Calculated properties

Crystal	System	Functional	Remark	log10 of the reverse rate constant in s⁻¹ at 250 °C	Decadic logarithm of the reaction probability per incident molecule at 250 °C
bare W(110)	reaction Hf(NMe2)4 → C8H23HfN4* + H* (by C-H scission; Hf(NMe2)4 = tetrakis(dimethylamido)hafnium) at a full inhibitor layer of methoxytrimethylsilane (bound by SiMe3(OMe) → SiC4H11O* + ½ H2; 2.7 per nm²), less one molecule per cell,, 1.48 nm² cell, gas at 10 Pa	transition-state theory on optB88-vdW//r2SCAN+rVV10	not checked against measurements; with estimated vibrations	2.1	-5.5